First-principles data

HSE gives Al on Hf's site next to F on O's site in HfZrO4 (Pc) (polar orthorhombic phase, Hf and Zr in alternate (001) planes, charge +1, spin 1/2, on the O site with 2 Hf and 1 Zr at a mean 2.11 Å, about C1 symmetry, nucleus: O with 1 Al at 1.96 Å, 1 Zr at 2.43 Å and 1 Hf at 2.46 Å, with the most spin) (remark: a lower, rearranged state exists) a ¹⁷O A-tensor eigenvalue of smallest magnitude of 76.4 MHz, a principal component of A(¹⁷O) with the second-largest magnitude of 76.6 MHz, a principal component of A(¹⁷O) with the largest absolute value of -315 MHz and a core correction A$_{1c}$ to the ¹⁷O Fermi-contact hyperfine coupling of 112 MHz. HSE gives a substitutional Ga impurity at the Zr site paired with a substitutional Ta impurity at the Zr site in monoclinic ZrO$_{2}$ (charge +1, spin 1/2, about C1 symmetry, nucleus: O with 1 Ga at 1.91 Å and 2 Zr at 2.04 to 2.15 Å, 2.74 Å from the atom with the most spin) (remark: a lower, rearranged state exists) a ¹⁷O A-tensor eigenvalue of smallest magnitude of -0.09 MHz, a principal component of A(¹⁷O) with the second-largest magnitude of 0.11 MHz, a principal component of A(¹⁷O) with the largest absolute value of -12.1 MHz and a core correction A$_{1c}$ to the ¹⁷O Fermi-contact hyperfine coupling of 3.05 MHz. HSE gives a substitutional Mg impurity at the Hf site paired with a substitutional W impurity at the Hf site in monoclinic HfO$_{2}$ (P2$_{1}$/c) (charge +1, spin 1/2, about C1 symmetry, nucleus: O with 1 Mg at 2.01 Å and 2 Hf at 2.01 to 2.05 Å, 2.75 Å from the atom with the most spin) (remark: this charge is never the stable one) a ¹⁷O A-tensor eigenvalue of smallest magnitude of -1.09 MHz, a principal component of A(¹⁷O) with the second-largest magnitude of -1.16 MHz, a principal component of A(¹⁷O) with the largest absolute value of -15.3 MHz and a core correction A$_{1c}$ to the ¹⁷O Fermi-contact hyperfine coupling of 3.72 MHz. HSE gives Ir on Al's site in α-Al2O3 (R-3c) (charge -3, spin 1/2, about C1 symmetry, nucleus: O with 3 Al at 1.80 to 1.87 Å and 1 Ir at 2.25 Å, 2.25 Å from the atom with the most spin) (remark: this charge is never the stable one) a ¹⁷O A-tensor eigenvalue of smallest magnitude of -65.2 MHz, a principal component of A(¹⁷O) with the second-largest magnitude of -65.3 MHz, a principal component of A(¹⁷O) with the largest absolute value of -111 MHz and a core correction A$_{1c}$ to the ¹⁷O Fermi-contact hyperfine coupling of 11.2 MHz. HSE predicts that Hf on Si's site next to N on O's site in α-quartz SiO2 (P3221) (charge +1, spin 1, about C1 symmetry, nucleus: O with 1 Si at 1.61 Å and 1 Hf at 1.88 Å, 2.86 Å from the atom with the most spin) has a ¹⁷O A-tensor eigenvalue of smallest magnitude of -0.06 MHz, a principal component of A(¹⁷O) with the second-largest magnitude of -0.51 MHz, a principal component of A(¹⁷O) with the largest absolute value of -5.04 MHz and a core correction A$_{1c}$ to the ¹⁷O Fermi-contact hyperfine coupling of 1.26 MHz. HSE predicts that Ag on Zn's site next to Na on Zn's site in wurtzite ZnO (P63mc) (charge -1, spin 1/2, about Cs symmetry, nucleus: O with 2 Zn at 1.92 Å, 1 Ag at 2.02 Å and 1 Na at 2.25 Å, 2.02 Å from the atom with the most spin) (remark: sensitive to the k-mesh) has a ¹⁷O A-tensor eigenvalue of smallest magnitude of 9.72 MHz, a principal component of A(¹⁷O) with the second-largest magnitude of 10.4 MHz, a principal component of A(¹⁷O) with the largest absolute value of -129 MHz and a core correction A$_{1c}$ to the ¹⁷O Fermi-contact hyperfine coupling of 39.6 MHz. HSE gives a substitutional F impurity at the O site paired with a Si-on-Hf antisite in hafnon (HfSiO$_{4}$) (charge 0, spin 1/2, about C1 symmetry, nucleus: O with 2 Si at 1.67 to 1.75 Å and 1 Hf at 2.25 Å, 1.75 Å from the atom with the most spin) a ¹⁷O A-tensor eigenvalue of smallest magnitude of -13.2 MHz, a principal component of A(¹⁷O) with the second-largest magnitude of -13.4 MHz, a principal component of A(¹⁷O) with the largest absolute value of -31.8 MHz and a core correction A$_{1c}$ to the ¹⁷O Fermi-contact hyperfine coupling of 4.42 MHz. HSE predicts that a substitutional Ge impurity at the La site in hexagonal La$_{2}$O$_{3}$ (charge -2, spin 1/2, about C1 symmetry, nucleus: O with 1 Ge at 1.94 Å and 3 La at 2.37 to 2.55 Å, 1.94 Å from the atom with the most spin) (remark: this charge is never the stable one) has a ¹⁷O A-tensor eigenvalue of smallest magnitude of 1.82 MHz, a principal component of A(¹⁷O) with the second-largest magnitude of 2.47 MHz, a principal component of A(¹⁷O) with the largest absolute value of -27.8 MHz and a core correction A$_{1c}$ to the ¹⁷O Fermi-contact hyperfine coupling of 7.88 MHz. HSE predicts that a substitutional Be impurity at the Ga site paired with a substitutional Fe impurity at the Ga site in monoclinic Ga$_{2}$O$_{3}$ (charge -1, spin 5/2, on the Ga site with 4 O at a mean 1.84 Å and the Ga site with 6 O at a mean 2.00 Å, about C1 symmetry, nucleus: O with 3 Ga at 1.86 to 2.08 Å and 1 Fe at 2.07 Å, 2.07 Å from the atom with the most spin) has a ¹⁷O A-tensor eigenvalue of smallest magnitude of -6.95 MHz, a principal component of A(¹⁷O) with the second-largest magnitude of -7.15 MHz, a principal component of A(¹⁷O) with the largest absolute value of -15.4 MHz and a core correction A$_{1c}$ to the ¹⁷O Fermi-contact hyperfine coupling of 2.09 MHz.